Measurements on HfN (Fm-3m) find a bulk modulus of 260 GPa.
Q: What does PBE+SOC give for delta-hafnium nitride?
A: The bulk modulus is 265 GPa.

Q: What does MACE-MPA-0 (machine-learned potential) give for MoNi in #166 (remark: doubtful: the cell is unstable against strain in DFT)?
A: The bulk modulus is 210 GPa.